- (2×1)-reconstructed Si(100) carrying one Cl on every dimer atom, etch step (*Si)2SnCl2 + Cl(g) → (*Si)SnCl3 + *Si• (Cl• breaking the Sn-Si back bond, from the Sn side; once the site has reacted with 1 Cl2; Sn in place of the reacting Si atom), 1.18 nm² supercell: r²SCAN+rVV10 (remark: includes the strain of a crowded layer) bond length of the newly formed Sn–Cl bond in the product state 2.33 Å